a-InGaZnO<sub>4</sub> model prepared by cooling at 3 K/ps, O atom (bonded to 2 Ga and 2 Zn; 3.76 Å from the defect) at an O vacancy (charge +2; the missing O was bonded to 2 In and 1 Ga; nearest metals In at 2.5 Å, In at 2.6 Å, Ga at 2.6 Å, Ga at 3.2 Å and Zn at 3.2 Å); DFT (r2SCAN) (remark: not checked against measurements; a learned potential made the glass; without the cell's charged background, about 0.2 eV higher per unit of positive charge; with the core hole its sign may differ); initial-state chemical shift of the O 1s binding energy from its mean in the defect-free film: 1.03 eV; defect-induced initial-state shift in the O 1s binding energy of the same atom: 0.10 eV